| crystal | symmetry | theory | enthalpy of formation [eV/atom] |
|---|---|---|---|
| V3Ga2N | #213 | r2SCAN meta-GGA | -0.69 |